{"formula": "cubic WRu₂Cu intermetallic", "sg": "Fm3̄m", "xc": "HSE", "formation energy [eV per atom]": 0.03}
{"formula": "WIn2SbO8", "sg": "Cmmm", "xc": "TPSS", "remark": "doubtful: it includes the strain energy of another functional's geometry", "formation energy [eV per atom]": -1.69}
{"formula": "ScRuGa", "sg": "P-62m", "xc": "r²SCAN", "formation energy [eV per atom]": -0.68}
{"formula": "tetragonal ordered AgBr₀.₂I₀.₈", "sg": "I4/mmm", "xc": "LDA", "remark": "doubtful: it includes the strain energy of another functional's geometry", "formation energy [eV per atom]": -0.35}
{"formula": "tetragonal LaNiIn₃ intermetallic", "sg": "I4̄m2", "xc": "LAK", "remark": "doubtful: it includes the strain energy of another functional's geometry", "formation energy [eV per atom]": -0.27}
{"formula": "tetragonal MoAgPt intermetallic", "sg": "I4mm", "xc": "GGA-PBEsol", "formation energy [eV per atom]": 0.01}
{"formula": "Ta2Sn", "sg": "I4/mmm", "xc": "mBEEF", "formation energy [eV per atom]": -0.05}
{"formula": "rhombohedral BeCd₄SSe₄", "sg": "R3m", "xc": "GGA-PBEsol", "formation energy [eV per atom]": -0.56}
{"formula": "Ti4AuC2Sb", "sg": "P-6m2", "xc": "r²SCAN", "formation energy [eV per atom]": -0.78}
{"formula": "AuAgCu2", "sg": "P4/mmm", "xc": "OFR2", "formation energy [eV per atom]": 0.01}
{"formula": "Ca3YLu2Rh6", "sg": "Cmmm", "xc": "BEEF-vdW", "remark": "doubtful: it includes the strain energy of another functional's geometry", "formation energy [eV per atom]": -0.68}
{"formula": "cubic Fr₂PdH₆ (francium palladium hydride)", "sg": "Fm3̄m", "xc": "r²SCAN", "formation energy [eV per atom]": -0.26}
{"formula": "trigonal Ta₂Nb₂VN₅ (tantalum niobium vanadium nitride)", "sg": "P3m1", "xc": "r²SCAN", "formation energy [eV per atom]": -1.30}
{"formula": "tetragonal BaPdTe (barium palladium telluride)", "sg": "I4₁md", "xc": "GGA-PBEsol", "formation energy [eV per atom]": -1.20}
{"formula": "tetragonal IrInO₄ (iridium indium oxide)", "sg": "I4₁md", "xc": "HSE", "formation energy [eV per atom]": -0.91}
{"formula": "tetragonal LaYV₂O₈ (lanthanum yttrium vanadium oxide)", "sg": "I4̄", "xc": "optB86b-vdW", "formation energy [eV per atom]": -3.24}
{"formula": "tetragonal K₂CdPbO₄ (potassium cadmium lead oxide)", "sg": "I4̄2m", "xc": "SevenNet-0 (machine-learned potential)", "formation energy [eV per atom]": -1.16}
{"formula": "monoclinic Ag₃AsS₂Te₂", "sg": "C2", "xc": "r²SCAN", "formation energy [eV per atom]": -0.08}
{"formula": "trigonal TiTaCN", "sg": "P31m", "xc": "LDA", "remark": "doubtful: it includes the strain energy of another functional's geometry", "formation energy [eV per atom]": -0.88}
{"formula": "tetragonal Hf₃Ru₂Au intermetallic", "sg": "P4/mmm", "xc": "HSE", "formation energy [eV per atom]": -0.78}
{"formula": "rhombohedral Ir₄Bi₄Se₃S", "sg": "R3", "xc": "WC", "remark": "doubtful: it includes the strain energy of another functional's geometry", "formation energy [eV per atom]": -0.29}
{"formula": "trigonal SiBiS₃", "sg": "P3̄1m", "xc": "PET-OMAD-S+D3(BJ) (machine-learned potential)", "formation energy [eV per atom]": -0.61}
{"formula": "orthorhombic CaAgZnAl₂ intermetallic", "sg": "Imm2", "xc": "r²SCAN", "formation energy [eV per atom]": -0.25}
{"formula": "tetragonal ScCuS₂ (scandium copper sulfide)", "sg": "P4̄2₁m", "xc": "r2SCAN+D3(BJ)", "formation energy [eV per atom]": -1.55}